InGaZnO$_4$ quenched into the amorphous state at 3 K ps⁻¹, O atom (bonded to 2 In and 1 Zn; to 2 In, 1 Ga and 1 Zn without the defect; 1.60 Å from the defect) at an O vacancy holding two H (charge +2; as one H on metal and a hydroxyl; the missing O was bonded to 1 In, 1 Ga and 2 Zn; nearest metals Ga at 1.9 Å, Zn at 2.1 Å, Zn at 2.5 Å, In at 2.6 Å and Ga at 3.5 Å)
functional: HSE06 on r2SCAN geometries
remark: such values missed their lab check; a learned potential made the glass; includes a lasting rearrangement of the glass
oxygen-17 quadrupolar coupling C_Q: 4.34 MHz